Calculated properties

| formula | space group | theory | result |
|---|---|---|---|
| Sc5Ge2Te2 | Cmce | r2SCAN meta-GGA | d ln M/d ln V 2.97; bulk modulus (K) 70.7 GPa |
| Ba3Pt2In9 | Immm | r2SCAN meta-GGA | plasma frequency 2.98 eV; root-mean-square Fermi velocity 4.28 ×10⁵ m/s; ρλ 26.5 ×10⁻¹⁶ Ω m²; smallest intraband plasma frequency 2.27 eV; Drude plasma energy (maximum over directions) 3.35 eV; resistivity–mean free path product along the best axis 21.6 ×10⁻¹⁶ Ω m² |
| Rb2KCuF6 | Fm-3m | HSE06 hybrid DFT | calculated direct gap E_g^dir 4.39 eV |
| LaPd2Si | Cmcm | r2SCAN meta-GGA | plasma frequency 3.96 eV; root-mean-square Fermi velocity 4.44 ×10⁵ m/s; ρλ 14.8 ×10⁻¹⁶ Ω m²; smallest intraband plasma frequency 2.85 eV; Drude plasma energy (maximum over directions) 4.94 eV; resistivity–mean free path product along the best axis 9.78 ×10⁻¹⁶ Ω m² |